First-principles data

WOI adsorbed on Si-terminated tetragonal WSi2(112) by rev-vdW-DF2 => shortest W–Si bond length between adsorbate and surface 2.52 Å, shortest W(adsorbate)–W(surface) bond length 3.17 Å, shortest O–Si bond length between adsorbate and surface 1.69 Å, d(W–I) in the adsorbate 2.67 Å, d(W–O) in the adsorbate 1.94 Å